Simulation summary

We ran r²SCAN on rhombohedral ThEuN2 (#166) and found that its net moment is 0.00 μB per atom.

When cubic BiBa3O (#221) is calculated with PBE, the energy of formation is -1.49 eV per atom.

When ZrSnTe (P4/nmm) is calculated with r2SCAN+rVV10, the net moment is 0.00 μB per atom.

We ran r2SCAN+rVV10 on La2TeS2 (Immm) and found that its net moment is 0.00 μB per atom.

We ran our DFT code (r2SCAN) on GaSe with 10^17.2 zinc dopant atoms per cubic centimetre, synthesized at 650 °C with the anion share set to 0.9 and found that its log10 of the holes per cm³ is 16.74, its acceptor level is 0.149 eV and its supersaturation is -0.164 eV.

When BaPbTi2O6 (P4mm) is calculated with HSE06, the calculated band gap is 2.86 eV.

When Cu deposited on Pd(100) at 300 K and 0.01 ML/s is calculated with VASP (PBE), the descent barrier is 0.515 eV, the log10 of the islands per cm² is 13.17, the seed left bare at 1 ML is 4.34 % and the atoms swapped into the seed is 0.0 %.

We ran r2SCAN+rVV10 on cubic AlN (#225) and found that its energy of formation is -1.53 eV per atom. Experiment gives AlN (P63mc) a formation enthalpy of -76.47 kcal/mol (single crystal, 298.15 K, direct nitridation calorimetry).

When cubic Sn4Ir4Sr3(2 1 1) (#217) is calculated with r2SCAN+rVV10, the surface energy is 1.30 J/m².

When cubic AlZr3 (#221) is calculated with PBE, the net moment is 0.00 μB per atom.

We ran RPBE on hexagonal CuThGe(10-12) (#194) and found that its energy of CH4's fragments side by side in RPBE is 0.08 eV.

We ran HSE06 on monoclinic ZrO5S (#15) and found that its calculated band gap is 5.17 eV.